Within r2SCAN+rVV10, C6H12MnN8O2 (C2/c, monoclinic) is found to have an elastic stiffness constant C11 of 34.4 GPa, an elastic stiffness constant C12 of 12.0 GPa, an elastic stiffness constant C13 of 16.2 GPa, an elastic stiffness constant C22 of 46.1 GPa, an elastic stiffness constant C23 of 14.7 GPa and an elastic stiffness constant C33 of 23.5 GPa.
Within r2SCAN with spin–orbit coupling, Cs2SrSnBr6 (P4/mmm) is found to have a hole-band spin splitting of 0.00 meV, a VB spin-splitting coefficient α of 0.00 eV Å, a conduction-band spin splitting Δ_c of 0.00 meV and a spin-splitting coefficient α for conduction electrons of 0.00 eV Å.
Mn5PdPt4 (Pmmm) was studied in r²SCAN, where its minimum Mn–Pt interatomic distance equals 2.70 angstrom and its minimum Mn–Pd interatomic distance equals 2.72 angstrom.
In2Ag4MgCa (R-3m, rhombohedral) was studied in r²SCAN, where its width of the photon-energy range with hyperbolic dispersion equals 0.00 eV and its mean imaginary part of the interband dielectric function from 800 to 2500 nm equals 28.
Ca13Ir2 (P-1) was studied in r²SCAN, where its average partial charge on calcium by Bader partitioning equals 0.64 e and its average partial charge on iridium by Bader partitioning equals -3.92 e.
Within r²SCAN, Rh4Sr3Si4 (Immm, orthorhombic) is found to have a minimum Rh–Si interatomic distance of 2.36 angstrom, a minimum Sr–Rh interatomic distance of 3.18 angstrom and a minimum Sr–Si interatomic distance of 3.22 angstrom.
FeZrC (P-62m, hexagonal) was studied in r²SCAN, where its Zr 4d partial density of states at the Fermi level per eV per Zr atom equals 0.30, its Fe 3d partial density of states at the Fermi level per eV per Fe atom equals 0.57 and its C 2p partial density of states at the Fermi level per eV per C atom equals 0.15.
ZnMgCa2N (P4/mmm, tetragonal) was studied in r²SCAN, where its CIE 1976 lightness equals 58, its redness (a*) equals 7, its b* value equals -7 and its CIELAB chroma C* equals 10.